First-principles data

With MACE-MPA-0 (machine-learned potential), we obtain for Tl₂BaSn₂Te₄ in C2/m, No. 12 (uniaxial [010] strain of +3%) a mean atomic volume of 38.7 Å3/atom.

Calculations on Mg2BN2Br in C2/c with r²SCAN yield a static dielectric constant of 9.0.